chlorine-on-oxygen substitutional defect in amorphous indium-gallium-zinc oxide (In:Ga:Zn molar ratio of 2:1:2), O site, original bond lengths 2.01 Å (Zn) and 2.08, 2.19, 2.24 Å (In), Fermi energy at the CBM, relative to ½Cl2 and ½O2
functional: r²SCAN
remark: a learned potential made the glass; not checked against measurements; one site in one model; the ion has left its site, so it's more like an interstitial near a neutral vacancy
ΔEf (charge -1): 3.27 eV

a 4-atom Bi cluster on bare θ-TaN(0001), ending in Ta, lowest form found, unreacted with the surface
functional: RPBE
remark: the same calculation in r2SCAN+rVV10 missed its lab check; a larger cell may hold a lower, longer shape
island binding energy per atom with respect to well-separated adatoms (> 0 if bound): -0.17 eV
adatom detachment energy (one atom, final state an isolated adatom): -0.31 eV
Eb/n relative to isolated gas-phase atoms (positive = bound): 3.89 eV
fragmentation energy into adsorbed clusters of 2 and 2 atoms: 0.09 eV

Σ13 (31-40)[0001] symmetric tilt grain boundary in hcp Hf
functional: GGA-PBEsol
remark: not checked against measurements; the work of separation may be too high; may not be converged; the cut leaves faces that lie above the crystal's plain ones; may depend on the cell's size; the boundary is a wide layer
work of separation per unit area: 3.61 J m⁻²

gas-phase reaction Zn(iBu)Cl → ZnHCl + Me2C=CH2
functional: PBE0-D3(BJ)
transition-state imaginary wavenumber (magnitude): 795 1/cm
internuclear distance of the partially broken C-H bond in the activated complex: 1.688 angstrom
internuclear distance of the partially broken Zn-C bond in the activated complex: 2.045 angstrom
length of the incipient Zn-H bond at the first-order saddle point: 1.666 angstrom

wurtzite Al0.67Sc0.33N(0001) capacitor with short-circuited Pt(111) electrodes, 8 cation planes thick, ordered alloy with zigzag chains of the rarer cation, fcc Pt strained to fit the film, abrupt single-domain model, with Mg in place of all the outermost cations at its top interface, polarized away from the top interface
functional: r2SCAN+rVV10
remark: not checked against measurements
n-type Schottky barrier shift at the top interface with respect to the stoichiometric case: 0.30 eV

the aqueous cleavage of the Si-N bond of Si(OH)F2-NHSiH3 (a cluster model of silicon nitride) by F⁻, 3 further explicit waters, etchant at 1 mol/L, associative path
functional: LC-ωPBE-D3(BJ)/SMD//B3LYP-D4
remark: this method missed its lab check; the change with temperature is unreliable; ωB97M-V's Si-N barriers are far below those from measured etch rates
base-10 logarithm of the per-bond Eyring rate in s⁻¹ at 80 °C and an etchant concentration of 1 mol L⁻¹: 4.1

LiNbO3-type lithium tantalate, C at an interstitial site (C_i)
functional: HSE
remark: a lower state may be missing; this method missed its lab check
highest thermodynamically stable charge state: 4 e
lowest stable charge state q: -2 e

Ni(dmap)2 adsorbed on Ni-terminated δ-Ni2Si(100) (axes b < a < c), dmap: 1-dimethylamino-2-propoxide
functional: r2SCAN+rVV10//rev-vdW-DF2
remark: the same calculation in rev-vdW-DF2 missed its lab check
ΔE_ads (negative for stable adsorption): -3.05 eV
formation energy E_f with respect to solid nickel and gaseous CH4, H2O, NH3 and H2: 7.78 eV

an isolated pair of neutral Ga and Lu atoms, lowest electronic state found, relative to the separate atoms
functional: scalar-relativistic Hartree-Fock
remark: not checked against measurements
pair potential V(r) at r = 0.35 Å: 7761.0 eV
pair potential V(r) at r = 0.4 Å: 5216.2 eV
pair potential V(r) at r = 0.45 Å: 3641.2 eV
pair potential V(r) at r = 0.5 Å: 2612.1 eV
pair potential V(r) at r = 0.6 Å: 1403.1 eV
pair potential V(r) at r = 0.7 Å: 765.0 eV

underdense amorphous InGaZnO4 of density 5.24 g/cm³, In atom (neighbours O at 2.03, 2.12, 2.17 and 2.32 Å; nearest metal Zn at 2.96 Å; 1.89 Å from the defect) with the most spin in its sphere at an O vacancy (charge +1; the missing O was bonded to 1 In and 3 Zn; nearest metals In at 1.9 Å, Zn at 2.3 Å, Zn at 2.3 Å, Zn at 2.5 Å and Ga at 3.8 Å)
functional: r²SCAN
remark: a learned potential made the glass; this form is never the stable one in HSE06
local s spin magnetization inside the PAW sphere: 0.101 electrons
atomic p spin population (PAW sphere): 0.067 electrons
d component of the site-projected spin magnetisation (PAW sphere): 0.005 electrons

amorphous In-Ga-Zn-O (In:Ga:Zn = 5:1:6), O atom (bonded to 2 In and 2 Zn at 2.00 to 2.15 Å), undefected host, quenched structure no. 4
functional: LAK on r2SCAN geometries
remark: such values missed their lab check; a learned potential made the glass
¹⁷O quadrupole coupling constant (C_Q): -2.11 MHz

iPrOH adsorbed on dried amorphous SiO2, with strained, exposed Si and 1.4 free OH per nm², coverage 0.69 per nm², reacted: split into C3H7O (on Si) and H (on O), 1 O-H bond opened
functional: ωB97M-V//r2SCAN+rVV10
remark: the same calculation in r2SCAN+rVV10 missed its lab check; one small patch, and a learned potential made the glass; the surface is metastable, as it has a lower form; other products may be lower
reactive adsorption energy from the gas (negative if exothermic): -2.42 eV